Q: What does r2SCAN+SOC give for monoclinic C3NbTaV in #5?
A: The density of states within about 0.4 eV of the Fermi energy is 0.443 states/eV per atom.